Calculated properties

Bi1 Ga1 Pd2 Zr2 in No. 122, at 300 kelvin by r2SCAN meta-GGA => lattice contribution to the thermal conductivity parallel to a 7.3 W m⁻¹ K⁻¹, lattice thermal conductivity κ$_{l}$ in the b direction 7.3 W m⁻¹ K⁻¹, c-axis phonon thermal conductivity k$_{ph}$ 7.2 W m⁻¹ K⁻¹
N3 P1 Sr2 in No. 64, mobile holes (h⁺) by r²SCAN+SOC => thermoelectric power at 300 K and a carrier density of 1e+18 cm⁻³ 536 uV/K, thermoelectric power at 300 K and a carrier density of 1e+19 cm⁻³ 340 uV/K, thermoelectric power at 300 K and a carrier density of 1e+20 cm⁻³ 165 uV/K, thermoelectric power at 300 K and a carrier density of 1e+21 cm⁻³ 62 uV/K
Mg14NiVO16 in P4/mmm, at 600 K by r²SCAN+U => phononic part of the thermal conductivity 15 W m⁻¹ K⁻¹, monoisotopic lattice thermal conductivity 16 W m⁻¹ K⁻¹, lattice thermal conductivity at a grain size of 100 nm 8.9 W m⁻¹ K⁻¹, thermal diffusivity of the lattice 3.8 mm²/s, volumetric specific heat at constant volume 4.10 MJ/(m³ K), specific-heat-weighted anharmonic phonon linewidth in percent of frequency 2.0
HfTe5 in Cmcm, Te 3d core level, reference: NiTe2, in space group 164 by r2SCAN meta-GGA => core-level binding energy referenced to the Fermi level 572.92 eV, core-electron binding energy shift (ΔCEBE) 0.30 eV, initial-state shift -0.01 eV, screening contribution to ΔE$_{B}$ 0.32 eV
Ba2 Cd1 O6 W1 in No. 12 by r2SCAN meta-GGA => position of the strongest infrared absorption band 584 cm^-1, integrated intensity of the strongest infrared absorption band 1492 km/mol, sum of infrared (IR) band intensities 10553 km/mol, largest ω$_{LO}$ among the polar modes 722 cm^-1
Ga1 In1 O5 Zn2 in No. 194, at 300 kelvin by r2SCAN meta-GGA => frequency at 50% cumulative lattice thermal conductivity for 100 nm grains 106 cm^-1, frequency at 90% cumulative lattice thermal conductivity for 100 nm grains 215 cm^-1
skutterudite CeRu4P12, temperature: 600 K by r2SCAN meta-GGA => wavenumber below which vibrational modes carry 50% of the heat current 111 cm^-1, wavenumber below which vibrational modes carry 90% of the heat current 215 cm^-1
Bi2 Li3 Pr1 in No. 164, mobile holes (h⁺) by HSE06 hybrid DFT => maximum power factor per unit relaxation time (PF/τ) for Seebeck magnitudes ≥ 100 μV/K at 900 K 25 ×10¹⁰ W/(m K² s)
Dy1 Na1 O8 Pd6 in No. 200 by r2SCAN meta-GGA => vibrational free energy at 50 K 60 meV atom⁻¹, vibrational free energy at 100 K 58 meV atom⁻¹, vibrational free energy at 200 K 48 meV atom⁻¹, vibrational free energy at 298 K 30 meV atom⁻¹, vibrational free energy at 600 K -64 meV atom⁻¹, vibrational free energy at 1000 K -244 meV atom⁻¹
Hf1 Mo2 in No. 227 by r2SCAN meta-GGA => electron-phonon interaction constant λ$_{el}$-ph 0.28, Σλ_ν/λ for the three lowest phonon branches (ν = 1–3) 19 %, critical temperature for superconductivity 0.00 K, T$_{c}$ (anisotropic) 0.00 K, renormalized Sommerfeld coefficient γ$_{0}$(1 + λ$_{ep}$) 4.3 mJ/(K² mol of formula units), spin-summed Fermi-level DOS 0.47 per eV per atom; vs experiment: Hf1 Mo2 (hP24 (Ni2Mn type), P63/mmc): superconducting temperature 0.05 K
Bi2OSe2 in Cmc21, electrons by HSE06+SOC => maximum power factor per unit relaxation time (PF/τ) for Seebeck magnitudes ≥ 100 μV/K at 300 K 1.9 ×10¹⁰ W/(m K² s), maximum power factor per unit relaxation time (PF/τ) for Seebeck magnitudes ≥ 100 μV/K at 600 K 5.4 ×10¹⁰ W/(m K² s), maximum power factor per unit relaxation time (PF/τ) for Seebeck magnitudes ≥ 100 μV/K at 900 K 24 ×10¹⁰ W/(m K² s)
Ru3Sn7 in Im-3m by r2SCAN meta-GGA => upper limit of the phonon spectrum 234 cm^-1, phonon band centre 136 cm^-1, Θ$_{D}$ from the first moment of the phonon DOS 261 K, width of the largest phonon bandgap 17 cm^-1, phonon zero-point energy E$_{ZP}$ 25.3 meV atom⁻¹, c$_{V}$(298 K) 0.211 J/g·K